Computed values

orthorhombic ordered In0.5Ga0.5Sb (110) surface (Pmn2_1), slab thickness = 8.7 Å by DFT-r2SCAN → average nearest-neighbor distance 2.723 angstrom, film thickness t from the outermost nuclear positions 7.486 angstrom, shortest interatomic distance d_min 2.630 angstrom
La8Ge5Sb (I-4), neutral La vacancy (3-fold site), 28-atom cell, from the pure elements by DFT-r2SCAN → defect formation enthalpy ΔHf 2.85 eV